Computed values

- I2Zr in R3m, rhombohedral: diffusion Monte Carlo on cohesion (with LDA's fixed nodes, against r²SCAN+rVV10) DMC correction to the cohesive energy -0.01 eV/atom
- BaBeHP in P3m1, trigonal: diffusion Monte Carlo on cohesion (with LDA's fixed nodes, against PBE) DMC correction to the cohesive energy -0.07 eV/atom
- MgBe2As2 in P-3m1: diffusion Monte Carlo on cohesion (with LDA's fixed nodes, against r²SCAN+rVV10) DMC correction to the cohesive energy -0.36 eV/atom
- BaO3Zr in Imma, orthorhombic: diffusion Monte Carlo on cohesion (with LDA's fixed nodes, against r²SCAN) DMC correction to the cohesive energy 0.05 eV/atom
- BeH2 in I-42d, tetragonal: diffusion Monte Carlo on cohesion (with LDA's fixed nodes, against r²SCAN) DMC correction to the cohesive energy -0.12 eV/atom
- Cl in Cmce, orthorhombic: diffusion Monte Carlo on cohesion (with LDA's fixed nodes, against r²SCAN+rVV10) DMC correction to the cohesive energy -0.09 eV/atom
- Se2S in C2: diffusion Monte Carlo on cohesion (with LDA's fixed nodes, against r²SCAN+rVV10) DMC correction to the cohesive energy -0.27 eV/atom
- Ca7O18Sb2Zr3 in P3, trigonal: diffusion Monte Carlo on cohesion (with LDA's fixed nodes, against r²SCAN) DMC correction to the cohesive energy -0.06 eV/atom
- α-AlLiO2: diffusion Monte Carlo on cohesion (with LDA's fixed nodes, against r²SCAN) DMC correction to the cohesive energy -0.01 eV/atom
- La4O4(SO4)S in C2: diffusion Monte Carlo on cohesion (with LDA's fixed nodes, against r²SCAN) DMC correction to the cohesive energy -0.05 eV/atom
- Ca4OP2 in I4/mmm, tetragonal: diffusion Monte Carlo on cohesion (with LDA's fixed nodes, against r²SCAN) DMC correction to the cohesive energy -0.22 eV/atom
- BeZr6I12 in R-3: diffusion Monte Carlo on cohesion (with LDA's fixed nodes, against r²SCAN+rVV10) DMC correction to the cohesive energy -0.29 eV/atom
- Cl2Si in Pnma, orthorhombic: diffusion Monte Carlo on cohesion (with LDA's fixed nodes, against r²SCAN+rVV10) DMC correction to the cohesive energy -0.03 eV/atom
- KBaSb in P-62m: diffusion Monte Carlo on cohesion (with LDA's fixed nodes, against r²SCAN+rVV10) DMC correction to the cohesive energy -0.19 eV/atom
- B7Be in Cm, monoclinic: diffusion Monte Carlo on cohesion (with LDA's fixed nodes, against r²SCAN) DMC correction to the cohesive energy -0.22 eV/atom
- CaMg2Sb2 in P-3m1, trigonal: diffusion Monte Carlo on cohesion (with LDA's fixed nodes, against r²SCAN+rVV10) DMC correction to the cohesive energy -0.28 eV/atom
- Be3AsP in I212121: diffusion Monte Carlo on cohesion (with LDA's fixed nodes, against r²SCAN) DMC correction to the cohesive energy -0.27 eV/atom
- MgP4 in P21/c, monoclinic: diffusion Monte Carlo on cohesion (with LDA's fixed nodes, against r²SCAN) DMC correction to the cohesive energy -0.06 eV/atom
- B4C in Cm, monoclinic: diffusion Monte Carlo on cohesion (with LDA's fixed nodes, against r²SCAN+rVV10) DMC correction to the cohesive energy -0.25 eV/atom
- α-As2Se3: diffusion Monte Carlo on cohesion (with LDA's fixed nodes, against r²SCAN+rVV10) DMC correction to the cohesive energy -0.22 eV/atom
- Mg3Sb2 in P42/nmc, tetragonal: diffusion Monte Carlo on cohesion (with LDA's fixed nodes, against r²SCAN+rVV10) DMC correction to the cohesive energy -0.23 eV/atom
- ClF3 in Pnma, orthorhombic: diffusion Monte Carlo on cohesion (with LDA's fixed nodes, against r²SCAN+rVV10) DMC correction to the cohesive energy -0.33 eV/atom
- K2TeO3 in P-3: diffusion Monte Carlo on cohesion (with LDA's fixed nodes, against r²SCAN) DMC correction to the cohesive energy -0.10 eV/atom
- cubic antiperovskite Ca3NSb: diffusion Monte Carlo on cohesion (with LDA's fixed nodes, against r²SCAN) DMC correction to the cohesive energy -0.22 eV/atom
- LiScSi in F-43m, cubic: diffusion Monte Carlo on cohesion (with LDA's fixed nodes, against r²SCAN+rVV10) DMC correction to the cohesive energy -0.29 eV/atom
- Be2CaP2 in P-3m1, trigonal: diffusion Monte Carlo on cohesion (with LDA's fixed nodes, against r²SCAN) DMC correction to the cohesive energy -0.30 eV/atom
- ikaite (CaCO3·6H2O): diffusion Monte Carlo on cohesion (with LDA's fixed nodes, against r²SCAN+rVV10) DMC correction to the cohesive energy -0.08 eV/atom
- rock-salt FNa in Fm-3m, cubic: diffusion Monte Carlo on cohesion (with LDA's fixed nodes, against r²SCAN) DMC correction to the cohesive energy 0.05 eV/atom
- I4Zr in C2/c, monoclinic: diffusion Monte Carlo on cohesion (with LDA's fixed nodes, against r²SCAN+rVV10) DMC correction to the cohesive energy -0.08 eV/atom
- Be4As2Te in I-4m2: diffusion Monte Carlo on cohesion (with LDA's fixed nodes, against r²SCAN+rVV10) DMC correction to the cohesive energy -0.34 eV/atom
- ordered Be3As0.5P1.5 in P42/nmc, tetragonal: diffusion Monte Carlo on cohesion (with LDA's fixed nodes, against r²SCAN+rVV10) DMC correction to the cohesive energy -0.42 eV/atom
- AsCa4OSb in P4/nmm, tetragonal: diffusion Monte Carlo on cohesion (with LDA's fixed nodes, against r²SCAN+rVV10) DMC correction to the cohesive energy -0.33 eV/atom